Calculated properties

ordered Sn₀.₅Si₁.₅GeC in Fmm2 by MACE-MPA-0 (machine-learned potential) (remark: doubtful: it relaxed to a cell whose proportions differ from the given one's by over 8%) -> volume 17 Å³ per atom
Sn₂Ir₂Ba in Fddd by DFT-r2SCAN -> volume 25 Å³ per atom
Ag₅CuAu₂ in I4/mmm by DFT-PBEsol -> volume 16 Å³ per atom
Pt₅Zn₃V in Imm2 by DFT-PBEsol -> volume 14 Å³ per atom